CO on hydroxylated MgO(111) (13.1 μ-OH per nm²), adsorbed without dissociation, 1.09/nm²
functional: r²SCAN+rVV10
closest nonbonded contact between adsorbate C and surface H: 2.36 Å
maximum adsorption-induced C–O bond length change: 0.001 Å

rhombohedral YOF, Cd replacing Y (Cd_{Y})
functional: r²SCAN with HSE06 band edges
remark: a charge may not be stable; this method missed its lab check on levels
ZPL (e⁻ capture at q = 0): 5.40 eV
E_rel (e⁻ capture at q = 0): 1.13 eV
mean energy of the phonons coupled to electron capture by a center of charge 0: 48 meV
lower-bound Huang-Rhys factor for capture of an electron by the defect with charge 0: 23.3
configuration-coordinate crossing-point barrier for electron capture by the 0 charge state: 4.04 eV
PL FWHM (300 K, electron capture, initial charge 0): 0.64 eV

alpha-Ge, substitutional Mn impurity (Mn_{Ge}), charge state 0, 3 unpaired spins, defect concentration 1e20 cm⁻³
functional: PBEsol (partly with r²SCAN force constants) + T-matrix and Boltzmann transport
remark: the same calculation in r2SCAN missed its lab check; leaves out scattering by the defect's spin or reorientation; from a small supercell, whose images affect the defect strongly; the host's gap nearly or wholly closes in this functional
κ_ph at T = 200 K: 31.8 W/mK
κ_ph at T = 400 K: 18.9 W/mK
κ_ph at T = 600 K: 13.5 W/mK

cubic GaAs, Si replacing As next to an As-site vacancy (Si_{As}–V_{As}), charge -1, spin 1/2, about C1 symmetry, nucleus: Ga with 3 As at 2.48 to 2.49 Å, with the most spin
functional: hybrid DFT (HSE06)
remark: this charge is never the stable one; the isotropic part lacks core polarization
A_iso(⁶⁹Ga): 2132 MHz
axial hyperfine coupling constant b of ⁶⁹Ga (with A∥ = a + 2b): 69.8 MHz

Ti(OiPr)4 adsorbed on hydroxylated β-Ga2O3(010), with 5.8 terminal OH and 5.8 bridging OH per nm², adsorbed without dissociation, 0.49/nm²
functional: r²SCAN+rVV10
remark: not checked against measurements
ΔE_ads (negative means binding): -2.00 eV

amorphous Ga-Zn-O with Ga:Zn = 2:1, Ga atom (with a share of the trapped electrons; neighbours O at 1.90, 1.90 and 1.92 Å; nearest metal Ga at 2.46 Å; 3.9 Å from the defect) at an O vacancy holding one H (charge -1; as H on metal; the missing O was bonded to 2 Ga and 1 Zn; nearest metals Ga at 1.6 Å, Zn at 1.8 Å, Ga at 3.1 Å, Zn at 3.4 Å and Ga at 3.5 Å)
functional: DFT (r2SCAN)
remark: such values missed their lab check; a learned potential made the glass; metals trap two of the electrons
⁷¹Ga quadrupolar coupling constant C_Q: 18.5 MHz
EFG asymmetry parameter η: 0.77

bilayer of α-In2Se3-type Al2Se3 (fourfold side down) midway between AbBcA BaAcB and AbBcA CbBaC stacking, atomic planes listed from the bottom, A/B/C for anions and a/b/c for cations
functional: HSE06-D3(BJ) on r²SCAN+rVV10 geometries
remark: not checked against measurements
potential step (top vacuum minus bottom vacuum): -3893.8 mV

α-quartz SiO2 (space group P3221), Sn replacing Si next to the H interstitial (Sn_{Si}–H_{i}), spin magnetic moments of 0 and 1 μB in charge states +1 and 0, respectively
functional: DFT (r2SCAN)
remark: this method missed its lab check
E(0/+) - E_VBM: 3.32 eV
E_CBM - E(0/+): 3.28 eV

amorphous In-Zn-O with In:Zn = 2:1, In atom (neighbours O at 2.08, 2.14, 2.20, 2.28 and 2.30 Å; H at 1.91 Å; nearest metal Zn at 2.99 Å; 1.91 Å from the defect) at interstitial H (charge -1; as H on metal; nearest metals In at 1.9 Å, In at 2.0 Å, Zn at 2.9 Å, In at 3.1 Å and In at 3.1 Å)
functional: DFT (r2SCAN)
remark: not checked against measurements; a learned potential made the glass; usually not the lowest form at this charge; without the cell's charged background, about 0.2 eV higher per unit of positive charge; with the core hole its sign may differ
initial-state In 1s core-level binding energy shift relative to the In average in the defect-free film: 0.01 eV
initial-state chemical shift of the In 1s XPS binding energy from the same atom's defect-free value: 0.12 eV

cubic Y2O3, F replacing O next to the H interstitial (F_{O}–H_{i}), charge -1, spin 1/2, about C1 symmetry, nucleus: H with 4 Y at 2.30 to 2.43 Å, 1 F at 2.48 Å and 4 O at 2.55 to 2.63 Å, part of the defect, 4.5 Å from the atom with the most spin
functional: DD-PBE0 on HSE06 geometries
A_iso(¹H): 0.20 MHz
axial component b of the ¹H hyperfine tensor (with A∥ = a + 2b): 0.38 MHz
atomic spin population (Voronoi partitioning): 0.000 electrons

Nb on Ta's site in amorphous Ta50N32O18, mean over sites
functional: RPBE on r²SCAN geometries
remark: not checked against measurements; a learned potential made the glass; sites were chosen for an easy hop of the host's atom
dopant–vacancy pair binding energy, adjacent Ta vacancy, positive if attractive: -0.10 eV
activation barrier for a jump into an adjacent vacant Ta site: 1.34 eV
difference in vacancy-mediated diffusion activation energy from Ta self-diffusion, taken as barrier difference less vacancy binding energy: 0.03 eV

TaAs (space group I41md), unsupported (001) film with a thickness of 1.17 nm, made, asymmetric slab of 8 atomic layers, ordered F adlayer (8.4 atoms/nm²) on the Ta-terminated top surface
functional: PBEsol on rescaled r²SCAN geometries
remark: this method missed its lab check on elements' work functions
mean work function φ (upper and lower surfaces): 5.58 eV

substrate-free ZrO2 film 6 cation layers thick, cut parallel to the (101) plane of the tetragonal P42/nmc crystal, 1 silicon in place of zirconium per 91 Å² cell, outermost cation layer, clean surfaces, 1×2, Miller indices from a 3.6×3.6×5.2 Å cell
functional: r²SCAN on r²SCAN+rVV10 geometries
remark: the same calculation in r2SCAN+rVV10 missed its lab check
energy of segregation from the middle of the slab (negative if exothermic): -0.279 eV per Si

o-HfO2 (space group Pca21), Si replacing Hf next to a Hf-site vacancy (Si_{Hf}–V_{Hf}), charge -4, C1 symmetry, local vibrational mode: the 3rd highest of 3, mostly of atoms other than the defect's Si
functional: PBEsol at r²SCAN's lattice
remark: its lab check passed, but had no case like this; may lie within the host's longitudinal optical band
harmonic vibrational wavenumber: 803 cm^-1

amorphous Ga-Zn-O with Ga:Zn = 5:1, Ga atom (bonded to 5 O; to 6 O without the defect; 2.43 Å from the defect) at an O vacancy with two H 2.7 and 4.2 Å away (charge +2; as one H on metal and a hydroxyl; the missing O was bonded to 3 Ga; the metals nearest to the vacant site are Ga at 2.0 Å, Ga at 2.1 Å, Ga at 2.4 Å, Ga at 2.8 Å and Ga at 3.4 Å)
functional: DFT (r2SCAN)
remark: such values missed their lab check; a learned potential made the glass
⁷¹Ga quadrupolar coupling constant C_Q: 9.7 MHz
EFG asymmetry parameter η: 0.82

the reaction Al(CH3)3* → Al(CH3)2* + CH3* on Mo(321) precovered with 7.2 Cl per nm², 1.11 nm² cell
functional: r²SCAN+rVV10//rev-vdW-DF2
remark: the same calculation in rev-vdW-DF2 missed its lab check on clean surfaces' barriers; an adsorbed state may be short-lived; the layer rearranges into a higher form than its reference, and a lower one may exist
intrinsic activation energy of the surface step, from the adsorbed reactant: 0.15 eV

cubic InP (space group F-43m), Cu replacing In (Cu_{In}), spin magnetic moments of 2 and 1 μB in charge states 0 and -1, respectively
functional: hybrid DFT (HSE06)
remark: such energies were too low in their lab check
vertical emission energy for radiative electron capture at charge state 0: 1.01 eV
vertical photoionisation energy for hole release from charge state 0: 0.34 eV

Al3Nb (space group I4/mmm), Ca replacing Nb (Ca_{Nb}), rich limits from the elemental reference phases or the onset of spontaneous vacancy formation, neglecting secondary compound phases
functional: optB86b-vdW on r²SCAN geometries
remark: not checked against measurements
Ca impurity formation energy in the Nb-rich limit, referenced to bulk Ca: 2.20 eV
Ca impurity formation energy in the Al-rich limit, referenced to bulk Ca: 0.52 eV

ZnO (P63mc) with Tl on 2.78% of the Zn sites (1.2×10²¹ cm⁻³), periodic array of neutral dopants, at the undoped r2SCAN lattice, no spin-orbit coupling
functional: TASK on r²SCAN geometries
remark: not checked against measurements; its carriers are neither clearly free nor bound
calculated ε̄_s(maj) − E_V of the in-gap Tl s level, majority spin: 1.64 eV
calculated bottom of the majority-spin Tl s level in the gap above the valence band edge: 1.27 eV
calculated top of the majority-spin Tl s impurity band in the band gap, measured from the valence band maximum: 1.72 eV
majority-spin in-gap Tl s level occupation: 97 %
fraction on the thallium atom of the majority-spin Tl s level in the gap: 34 %

product complex of the gas-phase ligand exchange Ir(cod)Cp + Al(CH3)3 → Ir(CH3)(cod) + Al(CH3)2Cp, singlet; cod: 1,5-cyclooctadiene
functional: ωB97X-D3(BJ)
entropy relative to the separated reactants at 298 K and 1 bar: -199.9 J/(mol K)
length of the extra iridium-aluminum bond connecting the two reaction partners: 2.46 Å
Mayer bond order of the additional Ir–Al bond between the two reactants: 0.54
total Hirshfeld charge of the reactant 1 fragment: 0.18 e

amorphous In-Zn oxide (In:Zn = 1:1), Zn atom (bonded to 5 O; to 4 O without the defect; 3.88 Å from the defect) at interstitial H (charge +1; as a hydroxyl; nearest metals In at 2.6 Å, In at 2.7 Å, In at 2.8 Å, Zn at 3.0 Å and In at 3.1 Å)
functional: DFT (r2SCAN)
remark: not checked against measurements; a learned potential made the glass; without the cell's charged background, about 0.2 eV higher per unit of positive charge; with the core hole its sign may differ
initial-state Zn 1s core-level binding energy shift relative to the Zn average in the defect-free film: 0.29 eV
initial-state chemical shift of the Zn 1s XPS binding energy from the same atom's defect-free value: -0.11 eV

threefold-coordinated Si atom with one dangling bond and three C neighbours, near the interface between SiO2 and the polar (0001) and (000-1) faces of 4H-SiC (model no. 3), 0.6 Å into the 4H-SiC from interface 1, the Si face, (0001), of 4H-SiC against SiO2, total charge 0, reaction: Si• + H2O → Si-OH + H
functional: RPBE
remark: one path at one site in one model; the released atom ends up bonded, not free; not checked against measurements
ΔE = E_final − E_initial: -1.93 eV

Al2O3 on Si(001), Al atom (bonded to 4 O at 1.75 to 1.85 Å; 2.8 Å from the defect's centre; 5.7 Å into the amorphous Al2O3 from the interface) at an O vacancy (charge +2; 3.8 Å into the amorphous Al2O3 from the interface) in a stack
functional: hybrid DFT (HSE06)
remark: one small model of the interface; includes a wider rearrangement of the stack; an unsure alignment
q_Al (IAO, ground state): 1.38 e

β-Si3N4(0001) surface terminated with 6.0 F and 6.0 NH per nm², ligand transfer F* + SiHCl(CH3)2 → Cl* + SiHF(CH3)2, which hands Cl to a top Si atom (originally bonded to 3 N and 1 F), 1.50 nm² supercell
functional: r²SCAN+rVV10
d(Cl–Si) of the new bond in the product: 2.07 Å